DFT results

We ran r²SCAN ΔSCF on r²SCAN+rVV10 geometries on an O atom (in O4Ru; bonded to Ru, and to C of the surface) of reacted RuO4 (turned into CH3O4Ru (with CH3 from the slab, on Si)) on α-cristobalite SiO2(101) with OSiMe3 and OH coverages of 2.4 and 2.4 nm⁻² (coverage 0.61 per nm²) (remark: its lab check passed, but had no case like this; one of several forms of this termination; other products may be lower; less sure, as electrons probably drifted into a level that the hole pulls down) and found that its O 1s core ionization energy (relative to the vacuum level of the surface with no adsorbate, calibrated using one experimental peak) is 537.41 eV, its O 1s binding energy shift relative to the substrate peak is 0.15 eV and its final-state relaxation term in BE(O 1s) − BE(substrate O 1s) is -1.34 eV.
We ran r²SCAN ΔSCF on r²SCAN+rVV10 geometries on a surface O atom (bonded to H and 3 Hf; 2.5 Å below the adsorbate-free surface's top heavy atom) beside reacted MeSO3H (split into CH3O3S (on Hf) and H (on O)) on amorphous HfO2 with 6.7 OH groups/nm² (coverage 0.84 per nm²) (remark: its lab check passed, but had no case like this; one small patch, and a learned potential made the glass; other products may be lower) and found that its O 1s core ionization energy (relative to the vacuum level of the surface with no adsorbate, calibrated using one experimental peak) is 536.88 eV, its O 1s binding energy shift relative to the substrate peak is 2.53 eV, its initial-state contribution to the O 1s core-level shift relative to the substrate peak is 1.57 eV and its final-state relaxation term in BE(O 1s) − BE(substrate O 1s) is 0.96 eV.
When a surface O atom (bonded to H and 3 Al; donating an H bond to O; 0.1 Å below the adsorbate-free surface's top heavy atom) beside reacted acetylacetone (enol) (split into C5H7O2 (on Al) and H (on O)) on pristine α-Al2O3(0001) (coverage 0.73 per nm²) is calculated with PBEsol ΔSCF on r²SCAN+rVV10 geometries (remark: other products may be lower), the O 1s core ionization energy (relative to the vacuum level of the surface with no adsorbate, calibrated using one experimental peak) is 537.93 eV and the O 1s binding energy shift relative to the substrate peak is 2.47 eV.